{"compound": "Na3InZrSiO4(PO4)2", "space_group": "Cc", "method": "DFT (r2SCAN)", "ρ [g cm⁻³]": 3.40, "decomposition energy (negative if stable) [meV atom⁻¹]": 43, "E_coh per atom [eV/atom]": 5.49}
{"compound": "rock-salt gallium mononitride", "method": "DFT (r2SCAN)", "ρ [g cm⁻³]": 7.42, "decomposition energy (negative if stable) [meV atom⁻¹]": 475, "E_coh per atom [eV/atom]": 3.99, "observed": "GaN (P63mc): density 6.15 g/cm³ (298 K), cohesive energy 4.48 eV per atom (printed per chemical bond, four bonds per atom pair)"}
{"compound": "ScGa3N4", "space_group": "Cm", "method": "DFT (r2SCAN)", "ρ [g cm⁻³]": 5.31, "decomposition energy (negative if stable) [meV atom⁻¹]": 135, "E_coh per atom [eV/atom]": 4.86}
{"compound": "ScS (scandium monosulphide)", "space_group": "P63/mmc", "method": "DFT (r2SCAN)", "ρ [g cm⁻³]": 3.55, "decomposition energy (negative if stable) [meV atom⁻¹]": 60, "E_coh per atom [eV/atom]": 5.55, "Fermi-level density of states [per eV per atom]": 0.54, "observed": "ScS (Fm-3m): density 3.66 g/cm³ (x-ray)"}